DFT results

monazite-type cerium(III) arsenate | DFT-HSE06 | calculated least direct gap 4.21 eV
AsTeSe2 (P1) | r²SCAN+rVV10 | mean Bader charge (As) 0.54 e | mean Bader charge (Te) 0.20 e | mean Bader charge (Se) -0.37 e
Na2Fe(CO3)(SO4) (P21/m) | r²SCAN+U | calculated band gap 3.5 eV
C12H14N2O6P2Zn (P-1) | r²SCAN+rVV10 | shear modulus 12.5 GPa | Young's modulus 31.8 GPa | Poisson ratio 0.27 | density 1.96 g/cm³ | hydrostatic bulk modulus 21.8 GPa | universal anisotropy index 1.6
Cr4Se3S3 (R3) | DFT-r2SCAN | largest spin moment within a sphere 2.76 μB
ordered YPt2Sn0.5Si1.5 (P-4m2) | DFT-r2SCAN | volume 18 Å³ per atom
RhSc4 (I4/m) | DFT-r2SCAN | mean Bader charge (Sc) 0.74 e | mean Bader charge (Rh) -2.95 e
Zn2Ca6O (P21/c) | DFT-r2SCAN | net moment 0.0 μB per atom